Compound, Case, Theory, Remark, Energy of reaction for ligand uptake [eV]
CdF2(111), "reaction Cd* + F* + HNMe2(g) → Cd(NMe2)* + HF(g) at a top Cd atom (originally bonded to 7 F), in-plane supercell area: 1.50 nm2", HSE06-D3(BJ)//r2SCAN+rVV10, not checked against measurements; a state may be metastable, 0.90